{"compound": "reaction Ru(cymene)(tmm)* + O* → Ru(tmm)* + cyclo[C(CH(CH3)2)CH(O)CHC(CH3)CHCH]* on Ru(0001) precovered with 7.5 O per nm²", "system": "1.59 nm² cell, cymene: p-cymene, tmm: trimethylenemethane", "method": "harmonic transition-state theory on RPBE//rev-vdW-DF2", "remark": "only an estimate, as no saddle converged; may be too fast, as any rise to the separated fragments isn't counted", "log10 of the site-normalized forward rate constant in s⁻¹ at unit coverages, 200 °C": -26.4, "log10 of the site-normalized forward rate constant in s⁻¹ at unit coverages, 300 °C": -19.6, "log10 of the site-normalized forward rate constant in s⁻¹ at unit coverages, 400 °C": -14.7}
{"compound": "decomposition of surface-bound HCOOH to surface-bound CHOH and oxygen adatom on Ir(100)", "method": "harmonic transition-state theory on r2SCAN+rVV10//rev-vdW-DF2", "remark": "the same calculation in rev-vdW-DF2 missed its lab check on barriers", "log10(kf/s⁻¹) at 200 °C": 6.1, "log10(kf/s⁻¹) at 300 °C": 7.1, "log10(kf/s⁻¹) at 400 °C": 7.8, "log10 of the site-normalized backward rate constant in s⁻¹ at unit coverages, 300 °C": 5.6, "log10 of the reactive sticking coefficient at 300 °C": -0.5}
{"compound": "reaction Zr(cyclo[C(CH2)CHCHCHCH])(MeCp)* → Zr(MeCp)* + cyclo[C(CH2)CHCHCHCH]* on Al-terminated D023-ZrAl3(110)", "method": "harmonic transition-state theory on r2SCAN+rVV10//rev-vdW-DF2", "remark": "the same calculation in rev-vdW-DF2 missed its lab check on barriers; only an estimate, as no saddle converged", "log10(kf/s⁻¹) at 200 °C": 3.5, "log10(kf/s⁻¹) at 300 °C": 5.3, "log10(kf/s⁻¹) at 400 °C": 6.5, "log10 of the site-normalized backward rate constant in s⁻¹ at unit coverages, 300 °C": -0.7}
{"compound": "the reaction Ni(tmeda)Cl2* + Al* → Ni(tmeda)Cl* + AlCl* on Al-terminated NiAl(100)", "system": "tmeda: tetramethylethylenediamine", "method": "harmonic transition-state theory on RPBE//rev-vdW-DF2", "remark": "the barrier may be too low, as DFT didn't follow the whole path; the barrier may be far too high, as the path may not begin at the reactant's lowest pose", "log10 of the site-normalized forward rate constant in s⁻¹ at unit coverages, 200 °C": 6.9, "log10 of the site-normalized forward rate constant in s⁻¹ at unit coverages, 300 °C": 8.2, "log10 of the site-normalized forward rate constant in s⁻¹ at unit coverages, 400 °C": 9.1, "log10 of the site-normalized backward rate constant in s⁻¹ at unit coverages, 300 °C": 4.4}
{"compound": "Rh(acac)(CO)2* → Rh(CO)2* + acac* on Rh(211) with 5.6 CH3 nm⁻² preadsorbed", "system": "1.78 nm² cell, acac: acetylacetonate", "method": "harmonic transition-state theory on optB88-vdW//rev-vdW-DF2", "remark": "the same calculation in rev-vdW-DF2 missed its lab check on clean surfaces' barriers; may be too fast, as any rise to the separated fragments isn't counted", "log10(kf/s⁻¹) at 200 °C": 9.7, "log10(kf/s⁻¹) at 300 °C": 10.2, "log10(kf/s⁻¹) at 400 °C": 10.5, "log₁₀ of the reaction probability per gas-surface collision at 300 °C, without blocking by the layer": 0.0}
{"compound": "Al(CH3)2–Cl bond-breaking step Al(CH3)2Cl* → Al(CH3)2* + Cl* on Al-terminated RuAl(100) with 6.5 CH3 nm⁻² preadsorbed", "system": "1.07 nm² cell", "method": "harmonic transition-state theory on RPBE//rev-vdW-DF2", "remark": "an adsorbed state may be short-lived; the saddle has no imaginary mode on a rigid slab; the layer rearranges into a higher form than its reference, and a lower one may exist; may be too fast, as any rise to the separated fragments isn't counted; the reactant is unbound in this method, so this means little", "log10(kf/s⁻¹) at 200 °C": -17.0, "log10(kf/s⁻¹) at 300 °C": -12.4, "log10(kf/s⁻¹) at 400 °C": -9.2}
{"compound": "reaction Al(C2H5)(EtCp)* → Al(C2H5)* + (EtCp)* on Al/Ir-terminated IrAl(110)", "method": "harmonic transition-state theory on rev-vdW-DF2", "remark": "this method missed its lab check on barriers; an adsorbate's ring lies on the surface, and has nearly left its metal", "log10(kf/s⁻¹) at 200 °C": 9.4, "log10(kf/s⁻¹) at 300 °C": 10.2, "log10(kf/s⁻¹) at 400 °C": 10.7}
{"compound": "the reaction CH3CH* → CH3* + CH* on Co/Si-terminated CoSi2(110)", "method": "harmonic transition-state theory on RPBE//rev-vdW-DF2", "log10(kf/s⁻¹) at 200 °C": -7.6, "log10(kf/s⁻¹) at 300 °C": -4.0, "log10(kf/s⁻¹) at 400 °C": -1.4, "log10 of the site-normalized backward rate constant in s⁻¹ at unit coverages, 300 °C": -2.4}
{"compound": "MoOCl3* + Zn* → MoOCl2* + ZnCl* over Mo(110) at an Zn precoverage of 14.3 per nm²", "system": "1.12 nm² cell", "method": "harmonic transition-state theory on rev-vdW-DF2", "remark": "this method missed its lab check on clean surfaces' barriers; a lower minimum lies just before the saddle; may be too fast, as any rise to the separated fragments isn't counted", "log10 of the site-normalized forward rate constant in s⁻¹ at unit coverages, 200 °C": 13.0, "log10 of the site-normalized forward rate constant in s⁻¹ at unit coverages, 300 °C": 13.0, "log10 of the site-normalized forward rate constant in s⁻¹ at unit coverages, 400 °C": 12.9}
{"compound": "the reaction Al(CH3CH(CH2)CH3)I* → AlI* + CH3CH(CH2)CH3* on Al/Cu-terminated θ-CuAl2(101)", "method": "harmonic transition-state theory on r2SCAN+rVV10//rev-vdW-DF2", "remark": "the same calculation in rev-vdW-DF2 missed its lab check on barriers", "log10(kf/s⁻¹) at 200 °C": 4.8, "log10(kf/s⁻¹) at 300 °C": 6.2, "log10(kf/s⁻¹) at 400 °C": 7.1, "log10 of the site-normalized backward rate constant in s⁻¹ at unit coverages, 300 °C": 6.6}
{"compound": "the reaction Si2H6* → 2 SiH3* on Ni-terminated δ-Ni2Si(100) (axes b < a < c) precovered with 2.9 PF3 per nm²", "system": "1.05 nm² cell", "method": "harmonic transition-state theory on rev-vdW-DF2", "remark": "this method missed its lab check on clean surfaces' barriers; the layer rearranges into a higher form than its reference, and a lower one may exist; it may split as it lands; the barrier may be too high, as the path starts above the reactants' lowest state; the saddle has no imaginary mode on a rigid slab; the barrier may be too low, as DFT didn't follow the whole path; an earlier saddle may be higher", "log10(kf/s⁻¹) at 200 °C": 3.2, "log10(kf/s⁻¹) at 300 °C": 4.9, "log10(kf/s⁻¹) at 400 °C": 6.1}
{"compound": "elementary step Al(CH3CH(CH2)CH3)2I(ads) → Al(CH3CH(CH2)CH3)2(ads) + I(ads) on η2-CuAl(001) with Al/Cu termination, axes ordered b < c < a", "method": "harmonic transition-state theory on RPBE//rev-vdW-DF2", "log10(kf/s⁻¹) at 200 °C": 10.4, "log10(kf/s⁻¹) at 300 °C": 10.8, "log10(kf/s⁻¹) at 400 °C": 11.1, "log10 of the site-normalized backward rate constant in s⁻¹ at unit coverages, 300 °C": 10.4, "log10 of the reactive sticking coefficient at 300 °C": -5.1}